Q: What does rev-vdW-DF2//r2SCAN+rVV10 give for the reaction O-H* + SiH2(NEt2)2 → O-SiH2(NEt2)* + HNEt2 (SiH2(NEt2)2 = bis(diethylamino)silane) on OH-terminated amorphous SiO2 (4.1 OH nm⁻²) (1.45 nm² surface unit cell) (remark: not checked against measurements; one patch of a glass that a learned potential made; the reference surface relaxed to a lower form; the slab has a lower form)?
A: The reaction energy (from the separated reactants to the adsorbed products) is -1.27 eV, the reaction energy (from the separated reactants to the separated products) is -0.85 eV and the desorption energy of the gaseous product is 0.42 eV.

Task: estimate the rev-vdW-DF2//r2SCAN+rVV10 result for the reaction HfCpCl3 → Hf(C5H5)Cl2* + Cl* (HfCpCl3 = trichloro(cyclopentadienyl)hafnium) at a full inhibitor layer of butanethiol (bound by BuSH → C4H9* + S* + ½ H2; 2.7 per nm²) on bare W(110) surface (1.48 nm² surface unit cell) (remark: not checked against measurements; the inhibitors move aside, over an unknown barrier).
Answer: reaction energy (from the separated reactants to the adsorbed products) 0.25 eV

Task: estimate the r2SCAN+rVV10 result for the reaction Si-O + H2O → Si-OH + H-O of one molecule with one Si-O bond in Si2N2O in non-crystalline form (lowest-lying among such bonds considered) (remark: this method missed its lab check on reaction energies; a learned potential made the glass).
Answer: reaction energy (from the free gas and the empty glass, negative if favourable) -0.92 eV

Task: estimate the r2SCAN+rVV10 result for the reaction MoO2Cl2 → MoO2Cl* + Cl* at a full inhibitor layer of 1,3-dimethylimidazol-2-ylidene (bound by IMe → C5H7N2* + ½ H2; 2.6 per nm²) on bare Mo(110) surface (1.54 nm² surface unit cell) (remark: not checked against measurements; the inhibitors move aside, over an unknown barrier).
Answer: reaction energy (from the separated reactants to the adsorbed products) -3.55 eV